DFT results

[B3LYP-D4/C-PCM with no outer waters] [Zr(C₃H₆NO₃)(OH)₃(H₂O)] in aqueous solution, distorted octahedral, singlet, ligand bound by 1 amine N and 1 carboxyl O, protonated at alcohol O; ligand, in any protonation state: L-serinate: bond distance between the zirconium centre and the carboxyl O donor atom = 2.162 Å, zirconium–amine nitrogen bond length = 2.413 Å, shortest Zr–O(hydroxo) bond distance = 1.998 Å, greatest zirconium–oxygen distance to coordinated OH⁻ = 2.012 Å, d(Zr–OH2) = 2.334 Å